We ran the study of doping limits (r²SCAN, against HSE06's band edges) on ScSeS (No. 2) and found that its VBM-referenced Fermi energy at the hole-doping limit is -0.06 eV.
When BaTa<sub>2</sub>O<sub>6</sub> (No. 55) is calculated with the study of doping limits (r²SCAN, against HSE06's band edges), the VBM-referenced Fermi energy at the hole-doping limit is 1.09 eV and the n-type doping limit below the CBM is -0.27 eV.
We ran the study of doping limits (r²SCAN+rVV10, against HSE06's band edges) on K<sub>2</sub>SnTe<sub>3</sub> (No. 64) and found that its VBM-referenced Fermi energy at the hole-doping limit is -0.06 eV.
When CaIn<sub>2</sub>O<sub>4</sub> (No. 62) is calculated with the study of doping limits (r²SCAN, against HSE06's band edges), the VBM-referenced Fermi energy at the hole-doping limit is 0.95 eV and the n-type doping limit below the CBM is -0.18 eV.
When AgMg<sub>2</sub>InS<sub>4</sub> (No. 65) is calculated with the study of doping limits (r²SCAN+rVV10, against HSE06's band edges), the VBM-referenced Fermi energy at the hole-doping limit is 0.37 eV, the n-type doping limit below the CBM is -0.08 eV and the larger of the doping-limit offsets E<sub>C</sub> − E<sub>lim</sub>(n) and E<sub>lim</sub>(p) − E<sub>V</sub> is 0.37 eV.
We ran the study of doping limits (r²SCAN, against HSE06's band edges) on Cu<sub>2</sub>ZnSiSeS<sub>3</sub> (No. 1) and found that its VBM-referenced Fermi energy at the hole-doping limit is 0.33 eV, its n-type doping limit below the CBM is 1.62 eV and its doping limit (lesser of n-type and p-type) is 0.33 eV.
When monoclinic InGaO<sub>3</sub> (No. 12) is calculated with the study of doping limits (r²SCAN, against HSE06's band edges), the VBM-referenced Fermi energy at the hole-doping limit is 0.85 eV.
When HgInAsSe (R3m) is calculated with the study of doping limits (r²SCAN+rVV10, against HSE06's band edges), the VBM-referenced Fermi energy at the hole-doping limit is 0.77 eV.
We ran the study of doping limits (r²SCAN, against HSE06's band edges) on SrZrTeO6 (P312) and found that its VBM-referenced Fermi energy at the hole-doping limit is 2.31 eV.
When Ga<sub>2</sub>AlN<sub>3</sub> (No. 36) is calculated with the study of doping limits (r²SCAN, against HSE06's band edges), the VBM-referenced Fermi energy at the hole-doping limit is 0.28 eV and the n-type doping limit below the CBM is -0.665 eV.
When SrPbO<sub>2</sub> (No. 15) is calculated with the study of doping limits (r²SCAN, against HSE06's band edges), the VBM-referenced Fermi energy at the hole-doping limit is -0.01 eV and the n-type doping limit below the CBM is 0.66 eV.
We ran the study of doping limits (r²SCAN+rVV10, against HSE06's band edges) on In<sub>2</sub>SiTe (No. 122) and found that its VBM-referenced Fermi energy at the hole-doping limit is 0.39 eV and its n-type doping limit below the CBM is -0.10 eV.